We ran SOGGA on BeHg<sub>4</sub>Se<sub>5</sub> [I-4] ((100) biaxial strain, ε = -1.6%) and found that its energy difference ΔE with respect to the unstrained lattice is 2.499 meV/atom and its average in-plane stress (σ<sub>xx</sub> + σ<sub>yy</sub>)/2 (tensile > 0) is -0.981 GPa. When Pb<sub>2</sub>YNbO<sub>6</sub> [C2/m] (+2.4% (001) biaxial strain, out-of-plane dimension fixed) is calculated with r²SCAN (remark: doubtful: two programs disagree under PBEsol), the energy difference ΔE with respect to the unstrained lattice is 15.38 meV/atom. We ran rigid-ion Morse (force field) on MgZn<sub>5</sub>O<sub>6</sub> [C222] ((010) biaxial strain, ε = +0.8%) and found that its energy difference ΔE with respect to the unstrained lattice is 0.358 meV/atom and its average in-plane stress (σ<sub>xx</sub> + σ<sub>yy</sub>)/2 (tensile > 0) is 0.578 GPa. When Ba3Au2Zn2P4 [P-3m1] (-1% biaxial strain in the (0001) plane) is calculated with optPBE-vdW (remark: doubtful), the energy difference ΔE with respect to the unstrained lattice is 1.822 meV/atom. We ran LDA on MgPbSnTe<sub>3</sub> [P3m1] (uniaxial [0001] strain of +3%, laterally clamped) and found that its energy difference ΔE with respect to the unstrained lattice is 5.721 meV/atom and its tension-positive uniaxial stress is 2.213 GPa. When Ga3AlAs3Sb [R3m] (+2.4% biaxial strain in the (0001) plane, other dimensions held) is calculated with N12, the energy difference ΔE with respect to the unstrained lattice is 12.07 meV/atom and the average in-plane stress (σ<sub>xx</sub> + σ<sub>yy</sub>)/2 (tensile > 0) is 3.400 GPa. When LiAgAlInS4 [I-4] (+2.25% shear strain between [001] and [100]) is calculated with GGA-PBEsol, the energy difference ΔE with respect to the unstrained lattice is 0.892 meV/atom and the τ is 0.592 GPa. We ran MEAM (force field) on VPd2 [Immm] (+1% biaxial strain in the (010) plane) and found that its energy difference ΔE with respect to the unstrained lattice is 1.375 meV/atom and its average in-plane stress (σ<sub>xx</sub> + σ<sub>yy</sub>)/2 (tensile > 0) is 1.486 GPa. When Ta<sub>5</sub>Ru [Cmmm] (shear strain of +3% between the [010] and [100] directions) is calculated with SevenNet-0 (machine-learned potential), the energy difference ΔE with respect to the unstrained lattice is 1.137 meV/atom and the τ is 0.705 GPa. We ran SevenNet-0 (machine-learned potential) on isoferroplatinum (FePt<sub>3</sub>) ((001) biaxial strain, ε = -0.8%) (remark: not the ground state) and found that its energy difference ΔE with respect to the unstrained lattice is 1.064 meV/atom and its average in-plane stress (σ<sub>xx</sub> + σ<sub>yy</sub>)/2 (tensile > 0) is -1.490 GPa. When Pb6 S1 Se1 Te4 [Cm, #8] (-1% biaxial strain parallel to (100)) is calculated with r2SCAN+rVV10, the energy difference ΔE with respect to the unstrained lattice is 2.389 meV/atom and the average in-plane stress (σ<sub>xx</sub> + σ<sub>yy</sub>)/2 (tensile > 0) is -1.267 GPa. When NbGeO<sub>4</sub> [Cmmm] (+2% (001) biaxial strain, out-of-plane dimension fixed) is calculated with r²SCAN (remark: doubtful), the energy difference ΔE with respect to the unstrained lattice is 13.70 meV/atom. We ran SevenNet-0+D3(BJ) (machine-learned potential) on GaAl<sub>3</sub>As<sub>2</sub>P<sub>2</sub> [Pm] (ε_[010] = -4.5%, uniaxial) and found that its energy difference ΔE with respect to the unstrained lattice is 11.73 meV/atom and its tension-positive uniaxial stress is -3.768 GPa. We ran MACE-MPA-0+D3(BJ) (machine-learned potential) on TiGeO<sub>4</sub> [I-4] (+1.5% (001) biaxial strain, out-of-plane dimension fixed) and found that its energy difference ΔE with respect to the unstrained lattice is 0.840 meV/atom and its average in-plane stress (σ<sub>xx</sub> + σ<sub>yy</sub>)/2 (tensile > 0) is 0.464 GPa. When RbBrCl<sub>2</sub> [R-3m] ((0001) biaxial strain, ε = +1%) is calculated with PET-OMAD-S (machine-learned potential), the energy difference ΔE with respect to the unstrained lattice is 0.505 meV/atom and the average in-plane stress (σ<sub>xx</sub> + σ<sub>yy</sub>)/2 (tensile > 0) is 0.263 GPa. When NdPt2SiGe [I4mm] (+2.4% shear strain between [001] and [100]) is calculated with PET-OMat-S (machine-learned potential), the energy difference ΔE with respect to the unstrained lattice is 2.126 meV/atom and the τ is 1.499 GPa. When CdSc<sub>2</sub>Zr [P4/mmm] ((001) biaxial strain, ε = +1.5%) is calculated with N12 (remark: doubtful), the energy difference ΔE with respect to the unstrained lattice is 1.805 meV/atom. When AgGaS<sub>2</sub> [P3m1] (ε_[11-20] = +1.5%, uniaxial) is calculated with GGA-PBEsol, the energy difference ΔE with respect to the unstrained lattice is 0.798 meV/atom and the tension-positive uniaxial stress is 0.970 GPa. We ran EAM (force field) on Ta<sub>3</sub>W<sub>2</sub>Mo<sub>3</sub> [Immm] (ε_[010] = +2.4%, uniaxial) and found that its energy difference ΔE with respect to the unstrained lattice is 8.252 meV/atom and its tension-positive uniaxial stress is 6.712 GPa. We ran PET-OMAD-S (machine-learned potential) on LiN<sub>3</sub> [R-3m] (shear strain of +2.25% between the [0001] and [1-100] directions) and found that its energy difference ΔE with respect to the unstrained lattice is -0.275 meV/atom and its τ is -0.435 GPa. When 21R-SiC [R3m] (shear strain of +6.75% between the [1-100] and [0001] directions) is calculated with PET-OMat-S+D3(BJ) (machine-learned potential), the energy difference ΔE with respect to the unstrained lattice is 23.63 meV/atom and the τ is 10.92 GPa. When fcc Ir [Fm-3m] (+3% biaxial strain in the (110) plane) is calculated with MEAM (force field), the energy difference ΔE with respect to the unstrained lattice is 57.76 meV/atom and the average in-plane stress (σ<sub>xx</sub> + σ<sub>yy</sub>)/2 (tensile > 0) is 20.66 GPa. When CSe<sub>2</sub> [P4<sub>2</sub>/mnm] (shear strain of +1.5% between the [110] and [001] directions) is calculated with MACE-MPA-0+D3(BJ) (machine-learned potential), the energy difference ΔE with respect to the unstrained lattice is 0.058 meV/atom and the τ is 0.044 GPa. We ran GGA-PBEsol on In<sub>6</sub>S<sub>7</sub> [P2<sub>1</sub>/m] (-2.25% (010) biaxial strain, out-of-plane dimension fixed) and found that its energy difference ΔE with respect to the unstrained lattice is 8.581 meV/atom and its average in-plane stress (σ<sub>xx</sub> + σ<sub>yy</sub>)/2 (tensile > 0) is -2.709 GPa.